First-principles data

Ag4SnBi (F-43m), neutral interstitial H, 24-atom supercell by DFT (PBEsol) => N(E) within ~0.4 eV of E_F 0.309 states/eV per atom
Cd8S6TeSe (Pm) by DFT (PBEsol) (remark: doubtful: the gap is so narrow that the bands may be crossed or inverted) => calculated bandgap energy 0.10 eV